{"compound": "Ag1 Cu1 Ni4 Sn2", "space_group": "R-3m", "system": "+2.25% uniaxial strain along [0001], other dimensions held", "method": "PBE", "density of states within about 0.2 eV of the Fermi level [states/eV per atom]": 0.597, "energy relative to the unstrained cell [meV/atom]": 4.759, "uniaxial stress, positive in tension [GPa]": 4.295}